DFT results

| formula | symmetry | case | theory | remark | result |
|---|---|---|---|---|---|
| InBr2I | P-1 | at 2 GPa | LDA | - | V/N 29 Å3/atom |
| Pd7Li | Fm-3m | - | GGA-PBEsol | - | frequency of the lowest Γ-point optical mode (negative values denote imaginary frequencies) 97.52 1/cm |
| BSeF | P3m1 | - | r²SCAN+D3(BJ) | doubtful: two programs disagree under rev-vdW-DF2 | c-axis lattice thermal conductivity at 300 K 1.586 W/m·K |
| MnP-type palladium monosilicide | Pnma | uniaxial strain ∥ [001]: -1.2% | GGA-PBEsol | - | frequency of the lowest Γ-point optical mode (negative values denote imaginary frequencies) 92.83 1/cm |